{"compound": "tetragonal Ba₄Zr₃TiO₁₂(100) slab", "space_group": "I4mm", "system": "outermost layer Zr₃TiO₈, subsurface Ba₄O₄, from the bulk band edges", "method": "hybrid DFT (HSE06)", "electron affinity (EA) [eV]": 2.43}
{"compound": "triclinic SrV₄O₁₀(001) slab", "space_group": "P1̄", "system": "outermost layer O, subsurface 2 O, 2 O, O and 4 V, from the bulk band edges", "method": "hybrid DFT (HSE06)", "electron affinity (EA) [eV]": 4.29}
{"compound": "rhombohedral K₂LiAlH₆(0001) slab", "space_group": "R3̄m", "system": "outermost layer a half-occupied layer of Li, subsurface K, from the bulk band edges", "method": "DFT (r2SCAN)", "electron affinity (EA) [eV]": 0.29}
{"compound": "tetragonal Ca₃MgTe₄(001) slab", "space_group": "P4/mmm", "system": "outermost layer CaTe, subsurface CaTe and CaTe, from the bulk band edges", "method": "hybrid DFT (HSE06)", "electron affinity (EA) [eV]": 2.68}
{"compound": "tetragonal BaY₂PtO₅(001) slab", "space_group": "P4/mbm", "system": "outermost layer a half-occupied layer of O, subsurface Y₂O, from the bulk band edges", "method": "DFT (r2SCAN)", "electron affinity (EA) [eV]": 2.73}
{"compound": "trigonal CdZn₄S₅(101̄0) slab", "space_group": "P3m1", "system": "outermost layer Cd₂Zn₃S₅, subsurface Zn₅S₅, from the bulk band edges", "method": "hybrid DFT (HSE06)", "electron affinity (EA) [eV]": 3.66}
{"compound": "trigonal GeAsTe₃(0001) slab", "space_group": "P3̄1m", "system": "outermost layer 3 Te, subsurface Ge, from the bulk band edges", "method": "r2SCAN+rVV10", "electron affinity (EA) [eV]": 4.38}
{"compound": "monoclinic InAl₇N₈(021) slab", "space_group": "Cm", "system": "outermost layer Al₄N₃, subsurface N, from the bulk band edges", "method": "hybrid DFT (HSE06)", "electron affinity (EA) [eV]": 2.17}